Q: What does r²SCAN on HSE06 geometries give for the (Sc_{Si}–Sc_{Si}) defect complex in 4H-carborundum (4H polytype, charge -1, spin 1/2, on the quasi-cubic site of Si and the quasi-cubic site of Si, about C1 symmetry, nucleus: C with 2 Si at 1.81 to 1.82 Å and 2 Sc at 2.09 to 2.12 Å, with the most spin)?
A: The atomic spin population (Voronoi partitioning) is 0.542 electrons.

Q: What does HSE06 hybrid DFT give for the (Zr_{Al}–C_{N}) defect complex in wurtzite aluminium nitride (space group P63mc) (charge -1, spin 1/2, about Cs symmetry, nucleus: C with 3 Al at 1.89 to 1.91 Å and 1 Zr at 2.14 Å, part of the defect, 2.14 Å from the atom with the most spin)?
A: The atomic spin population (Voronoi partitioning) is 0.025 electrons and the Ns↑ − Ns↓ in the atom's PAW sphere is -0.001 electrons.

Task: estimate the r²SCAN on HSE06 geometries result for Fe on Ga's site next to interstitial F in wurtzite GaN (space group P63mc) (charge -1, spin 5/2, about Cs symmetry, nucleus: Fe with 1 F at 1.95 Å and 4 N at 1.98 to 2.06 Å, part of the defect and with the most spin).
Answer: atomic spin population (Voronoi partitioning) 4.026 electrons

Task: estimate the DD-PBE0 on HSE06 geometries result for W on Ga's site in InGaZnO4 (space group P2/m) (Ga and Zn ordered in rows, charge +2, spin 1/2, about Cs symmetry, nucleus: In with 6 O at 2.12 to 2.29 Å, 3.69 Å from the atom with the most spin, mean of 2 alike) (remark: sensitive to the k-mesh).
Answer: atomic spin population (Voronoi partitioning) 0.002 electrons

Task: estimate the DD-PBE0 on HSE06 geometries result for Ge on Si's site next to S on Si's site in diamond cubic Si (space group Fd-3m) (charge +1, spin 1/2, about C3v symmetry, nucleus: Si with 1 S at 2.34 Å and 3 Si at 2.34 to 2.37 Å, 4.19 Å from the atom with the most spin, mean of 3 alike).
Answer: atomic spin population (Voronoi partitioning) 0.047 electrons

Q: What does DD-PBE0 on HSE06 geometries give for the (H_{i}–V_{P}) defect complex in zinc-blende gallium(III) phosphide (charge +1, spin 1/2, about Cs symmetry, nucleus: P with 4 Ga at 2.35 to 2.38 Å, 2.37 Å from the atom with the most spin, mean of 2 alike) (remark: this charge is never the stable one)?
A: The atomic spin population (Voronoi partitioning) is 0.029 electrons.

Task: estimate the HSE06 hybrid DFT result for interstitial Ag in monoclinic HfO2 (space group P21/c) (charge +2, spin 1/2, about Ci symmetry, nucleus: Ag with 4 O at 2.07 Å and 2 Hf at 2.59 Å, part of the defect and with the most spin).
Answer: atomic spin population (Voronoi partitioning) 0.405 electrons, Ns↑ − Ns↓ in the atom's PAW sphere -0.010 electrons, net p-electron spin within the atom's projector augmented-wave sphere -0.008 electrons and d contribution to the site's PAW-sphere spin magnetisation 0.445 electrons

Task: estimate the PBEsol on HSE06 geometries result for the (N_{O}–Al_{Ge}) defect complex in α-quartz germanium oxide (space group P3121) (charge +1, spin 1/2, about C1 symmetry, nucleus: Ge with 4 O at 1.71 to 1.77 Å, 4.21 Å from the atom with the most spin).
Answer: atomic spin population (Voronoi partitioning) 0.004 electrons

Task: estimate the DD-PBE0 on HSE06 geometries result for La on Hf's site next to interstitial H in HfZrO4 (space group Pc) (polar orthorhombic phase, Hf and Zr in alternate (001) planes, charge +1, spin 1/2, about C1 symmetry, nucleus: Hf with 7 O at 2.03 to 2.25 Å, 2.09 Å from the atom with the most spin) (remark: a lower, rearranged state exists).
Answer: atomic spin population (Voronoi partitioning) -0.012 electrons

Q: What does r²SCAN on HSE06 geometries give for Zn on Al's site next to interstitial Cu in α-Al2O3 (space group R-3c) (charge +1, spin 1/2, about C1 symmetry, nucleus: Cu with 6 O at 1.95 to 2.09 Å, 1 Zn at 2.18 Å and 1 Al at 2.28 Å, part of the defect and with the most spin)?
A: The atomic spin population (Voronoi partitioning) is 0.628 electrons.

Q: What does DD-PBE0 on HSE06 geometries give for the (Sn_{Ga}–O_{As}) defect complex in cubic gallium(III) arsenide (charge +1, spin 1/2, about C3v symmetry, nucleus: Ga with 1 O at 2.03 Å and 3 As at 2.44 to 2.51 Å, 3.82 Å from the atom with the most spin, mean of 3 alike) (remark: this charge is never the stable one)?
A: The atomic spin population (Voronoi partitioning) is 0.011 electrons.

Task: estimate the PBEsol on HSE06 geometries result for C on O's site next to Ti on Zr's site in monoclinic ZrO2 (space group P21/c) (charge -1, spin 1/2, on the O site with 4 Zr at a mean 2.21 Å, about C1 symmetry, nucleus: Zr with 6 O at 2.04 to 2.32 Å and 1 C at 2.26 Å, 2.26 Å from the atom with the most spin) (remark: this charge is never the stable one).
Answer: atomic spin population (Voronoi partitioning) 0.030 electrons

Q: What does r²SCAN on HSE06 geometries give for the point defect Y_{Zr} in ZrSiO4 (zirconium orthosilicate) (space group I41/amd) (charge +1, spin 1, about C1 symmetry, nucleus: O with 1 Si at 1.66 Å and 2 Zr at 2.22 to 2.29 Å, 6.87 Å from the atom with the most spin)?
A: The atomic spin population (Voronoi partitioning) is 0.318 electrons.

Q: What does DD-PBE0 on HSE06 geometries give for the (V_{Zn}–S_{O}) defect complex in wurtzite zinc(II) oxide (space group P63mc) (charge +1, spin 1/2, about C1 symmetry, nucleus: Zn with 4 O at 1.94 to 1.98 Å, 3.57 Å from the atom with the most spin)?
A: The atomic spin population (Voronoi partitioning) is 0.005 electrons.

Task: estimate the PBEsol on HSE06 geometries result for the point defect W_{Ti} in antiferrodistortive strontium titanium oxide (charge +1, spin 1/2, about C1 symmetry, nucleus: Ti with 6 O at 1.89 to 2.00 Å, 3.92 Å from the atom with the most spin) (remark: some of the distortion may be the host's own).
Answer: atomic spin population (Voronoi partitioning) 0.082 electrons

Task: estimate the r²SCAN on HSE06 geometries result for the (V_{B}–N_{B}) defect complex in hexagonal boron nitride (at the measured lattice, charge 0, spin 1/2, about Cs symmetry, nucleus: N with 3 B at 1.44 to 1.49 Å, 2.46 Å from the atom with the most spin).
Answer: atomic spin population (Voronoi partitioning) 0.025 electrons